## amorphous InGaZnO4 (cooled at 3 K/ps), O atom (neighbours Zn at 1.91 Å (which has 4 O), Zn at 1.93 Å (5 O), In at 2.10 Å (5 O); 3.64 Å from the defect) at an O vacancy holding one H (charge +1; as H on metal; the missing O was bonded to 2 In, 1 Ga and 1 Zn; nearest metals In at 2.1 Å, Zn at 2.2 Å, Ga at 2.2 Å, In at 2.8 Å and Ga at 3.3 Å)
LAK on r2SCAN geometries results
remark: such values missed their lab check; a learned potential made the glass; includes a lasting rearrangement of the glass; the sign means little, as η is near 1
nuclear quadrupole coupling constant C_Q of ¹⁷O: 3.20 MHz
electric field gradient asymmetry parameter: 0.99